First-principles data

| Compound | Space group | System | Functional | Remark | Isotropic ¹⁷⁷Hf hyperfine coupling a [MHz] | Axial ¹⁷⁷Hf hyperfine coupling b (A∥ = a + 2b) [MHz] |
|---|---|---|---|---|---|---|
| polar orthorhombic HfO$_2$ | Pca2$_1$ | Ta atom occupying a Hf lattice site paired with a Sr atom occupying a Hf lattice site, charge 0, spin 1/2, about C1 symmetry, nucleus: Hf with 7 O at 2.01 to 2.31 Å, 2.08 Å from the atom with the most spin | HSE06 hybrid DFT | this charge is never the stable one; the electron may be partly the host's own; the isotropic part lacks core polarization | -25.2 | -0.95 |